According to r2SCAN, trigonal KYFeCl₆ (space group P312, No. 149) has a V/N of 29.0 Å^3/atom.

According to r2SCAN, PdCu5 (space group P-62m) has a V/N of 12.1 Å^3/atom.

At the r2SCAN level, rhombohedral Mn₅CoNi (space group R3m, No. 160) (under biaxial strain of +2% in the (0001) plane) shows a V/N of 10.7 Å^3/atom.

At the PET-OMAD-S+D3(BJ) (machine-learned potential) level, tetragonal AuCd₂InSe₄ (space group I-42m, No. 121) shows a V/N of 26.8 Å^3/atom.